Computed values

hydroxylated m-ZrO₂(1̄11) slab with 4.5 bridge-bonded OH per nm² of surface, surface Zr atom (bonded to 6 O, and to N of the adsorbate; 1.2 Å below the adsorbate-free surface's top heavy atom) beside the adsorbed product of the step O-Hf(C5H5)(NMe2)2* + H2O → O-Hf(C5H5)(NMe2)(OH)* + HNMe2 (earlier: HfCp(NMe2)3 binds at O-H and loses NMe2 as HNMe2), adsorbed at a surface density of 0.75 × 10¹⁴ per cm²
functional: HSE06 ΔSCF on r2SCAN+rVV10 geometries
remark: its lab check passed, but had no case like this; the product may have lower forms; less sure for a transition metal in a compound
Zr 3d5/2 binding energy shift relative to the substrate peak: 0.21 eV